{"formula": "monolayer ZrSe2/Ta2Se interface", "xc": "r2SCAN+rVV10", "ideal work of separation (unrelaxed) [J/m²]": 0.417, "out-of-plane spacing between the 2D layer and the electrode [Å]": 3.08, "contact work function [eV]": 3.79, "sheet-induced vacuum level shift [eV]": 1.33}
{"formula": "Be4PtRh", "sg": "F222, no. 22", "xc": "r²SCAN", "shear modulus G [GPa]": 94, "Young's modulus [GPa]": 243}
{"formula": "TaIr3(111) on top of rhombohedral Al2O3(0001)", "xc": "r2SCAN+rVV10", "shortest nearest-neighbor distance across the interface [Å]": 2.34, "interface dipole [eV]": 1.95}
{"formula": "Pt3Si(10-1) on top of Cu2GeSe3(010)", "xc": "r2SCAN+rVV10", "remark": "this method failed a lab check: work of separation", "ideal work of separation [J/m²]": 1.55}